Calculated properties

- Ta4CuGa (I422): r2SCAN meta-GGA (remark: without LO-TO splitting) top zone-centre optical mode 279 1/cm
- Hf3Cu2Zn (P4/mmm): DFT (PBEsol) bulk modulus B0 133 GPa
- CuHfSc2 (P4/mmm): DFT-LDA D(E) averaged from about 0.2 eV below to about 0.2 eV above EF 0.996 states/eV per atom, average Fermi velocity 2.872 10⁵ m/s
- Zn2Hg2STe3 (Pm): r2SCAN meta-GGA heat of formation -0.4 eV per atom
- Ti3Cu (Pm-3n), on the lattice of Ti3Pd: DFT-LDA D(E) averaged from about 0.2 eV below to about 0.2 eV above EF 1.292 states/eV per atom
- Co3TiB (Pm-3m): HISS (remark: without LO-TO splitting) top zone-centre optical mode 758 1/cm
- PtPd3Sc2 (R-3m): DFT-LDA (remark: doubtful: it includes the strain energy of another functional's geometry) heat of formation -0.8 eV per atom
- CuIr2Y2 (Immm), -4.5% uniaxial strain along [010]: DFT (PBEsol) lowest optical-branch frequency at the BZ center (negative for an imaginary mode) 82.11 1/cm